Simulation summary

When WVCN (P3m1) (+1.6% uniaxial strain along [11-20]) is calculated with PBEsol+DMFT, the maximum long-time d-shell magnetic moment in the paramagnetic phase is 0.098 Bohr magnetons, the largest instantaneous d-shell moment m_inst is 1.732 Bohr magnetons and the quasiparticle mass enhancement is 1.189. When MnCd2S3 (P63mc) is calculated with PBEsol+DMFT (remark: not the ground state), the maximum long-time d-shell magnetic moment in the paramagnetic phase is 4.816 Bohr magnetons and the largest instantaneous d-shell moment m_inst is 4.835 Bohr magnetons. When Pt2NbMg (P4/mmm) is calculated with PBEsol+DMFT, the maximum long-time d-shell magnetic moment in the paramagnetic phase is 0.108 Bohr magnetons, the largest instantaneous d-shell moment m_inst is 1.733 Bohr magnetons and the quasiparticle mass enhancement is 1.076. We ran PBEsol+DMFT on CrNaCsCl6 (P312) and found that its maximum long-time d-shell magnetic moment in the paramagnetic phase is 2.220 Bohr magnetons and its largest instantaneous d-shell moment m_inst is 2.576 Bohr magnetons. We ran PBEsol+DMFT on MoV2S5Te (P3m1) and found that its maximum long-time d-shell magnetic moment in the paramagnetic phase is 0.741 Bohr magnetons, its largest instantaneous d-shell moment m_inst is 1.948 Bohr magnetons and its quasiparticle mass enhancement is 1.642. When Ag2RuSc3 (P4/mmm) is calculated with PBEsol+DMFT, the maximum long-time d-shell magnetic moment in the paramagnetic phase is 0.000 Bohr magnetons, the largest instantaneous d-shell moment m_inst is 1.433 Bohr magnetons and the quasiparticle mass enhancement is 1.010. We ran PBEsol+DMFT on CrYF6 (R-3) (-3% biaxial strain in the (0001) plane) and found that its maximum long-time d-shell magnetic moment in the paramagnetic phase is 2.933 Bohr magnetons and its largest instantaneous d-shell moment m_inst is 3.016 Bohr magnetons. We ran PBEsol+DMFT on MnCu2SiSe4 (I-42m) (-0.8% biaxial strain in the (001) plane) and found that its maximum long-time d-shell magnetic moment in the paramagnetic phase is 4.816 Bohr magnetons and its largest instantaneous d-shell moment m_inst is 4.836 Bohr magnetons. When ZnRuTi2 (P4/mmm) is calculated with PBEsol+DMFT, the maximum long-time d-shell magnetic moment in the paramagnetic phase is 0.099 Bohr magnetons, the largest instantaneous d-shell moment m_inst is 1.645 Bohr magnetons and the quasiparticle mass enhancement is 1.168. When AgPdO2 (R-3m) is calculated with PBEsol+DMFT, the maximum long-time d-shell magnetic moment in the paramagnetic phase is 0.605 Bohr magnetons, the largest instantaneous d-shell moment m_inst is 1.260 Bohr magnetons and the quasiparticle mass enhancement is 1.898. When Zr3Nb3N4 (R32) is calculated with PBEsol+DMFT, the maximum long-time d-shell magnetic moment in the paramagnetic phase is 0.074 Bohr magnetons, the largest instantaneous d-shell moment m_inst is 1.647 Bohr magnetons and the quasiparticle mass enhancement is 1.033. We ran PBEsol+DMFT on Al2Ru (Cmcm) and found that its maximum long-time d-shell magnetic moment in the paramagnetic phase is 0.093 Bohr magnetons, its largest instantaneous d-shell moment m_inst is 1.385 Bohr magnetons and its quasiparticle mass enhancement is 1.121. When V6CN5 (Amm2) (on the lattice of Ta6CN5) is calculated with PBEsol+DMFT, the maximum long-time d-shell magnetic moment in the paramagnetic phase is 0.125 Bohr magnetons, the largest instantaneous d-shell moment m_inst is 1.770 Bohr magnetons and the quasiparticle mass enhancement is 1.349. When In2FeMn (Fm-3m) is calculated with PBEsol+DMFT, the maximum long-time d-shell magnetic moment in the paramagnetic phase is 3.348 Bohr magnetons and the largest instantaneous d-shell moment m_inst is 3.512 Bohr magnetons. When α-VIr (Cmmm) is calculated with PBEsol+DMFT, the maximum long-time d-shell magnetic moment in the paramagnetic phase is 0.280 Bohr magnetons, the largest instantaneous d-shell moment m_inst is 1.841 Bohr magnetons and the quasiparticle mass enhancement is 1.331. We ran PBEsol+DMFT on CrSiTe3 (R-3) (+2.4% uniaxial strain along [1-100], other dimensions held) and found that its maximum long-time d-shell magnetic moment in the paramagnetic phase is 3.477 Bohr magnetons and its largest instantaneous d-shell moment m_inst is 3.669 Bohr magnetons. We ran PBEsol+DMFT on NbP2 (C2/m) (+1.2% uniaxial strain along [010]) and found that its maximum long-time d-shell magnetic moment in the paramagnetic phase is 0.000 Bohr magnetons, its largest instantaneous d-shell moment m_inst is 1.696 Bohr magnetons and its quasiparticle mass enhancement is 1.045. We ran PBEsol+DMFT on Sn2Ru2Ba (I4/mmm) and found that its maximum long-time d-shell magnetic moment in the paramagnetic phase is 0.098 Bohr magnetons, its largest instantaneous d-shell moment m_inst is 1.453 Bohr magnetons and its quasiparticle mass enhancement is 1.165. When Sn3AuNi4 (P4/mmm) is calculated with PBEsol+DMFT, the maximum long-time d-shell magnetic moment in the paramagnetic phase is 0.040 Bohr magnetons, the largest instantaneous d-shell moment m_inst is 0.927 Bohr magnetons and the quasiparticle mass enhancement is 1.223. We ran PBEsol+DMFT on CoTiSi (P4/nmm) and found that its maximum long-time d-shell magnetic moment in the paramagnetic phase is 0.165 Bohr magnetons, its largest instantaneous d-shell moment m_inst is 1.625 Bohr magnetons and its quasiparticle mass enhancement is 1.256. We ran PBEsol+DMFT on RuMo2W3 (P4/mmm) and found that its maximum long-time d-shell magnetic moment in the paramagnetic phase is 0.267 Bohr magnetons, its largest instantaneous d-shell moment m_inst is 1.697 Bohr magnetons and its quasiparticle mass enhancement is 1.152. When MoVN (P4/nmm) is calculated with PBEsol+DMFT, the maximum long-time d-shell magnetic moment in the paramagnetic phase is 0.183 Bohr magnetons, the largest instantaneous d-shell moment m_inst is 1.759 Bohr magnetons and the quasiparticle mass enhancement is 1.255. We ran PBEsol+DMFT on PdTa (Pmma) and found that its maximum long-time d-shell magnetic moment in the paramagnetic phase is 0.029 Bohr magnetons, its largest instantaneous d-shell moment m_inst is 0.843 Bohr magnetons and its quasiparticle mass enhancement is 1.011. When MoGe2 (P6222) is calculated with PBEsol+DMFT, the maximum long-time d-shell magnetic moment in the paramagnetic phase is 0.000 Bohr magnetons, the largest instantaneous d-shell moment m_inst is 1.727 Bohr magnetons and the quasiparticle mass enhancement is 1.075.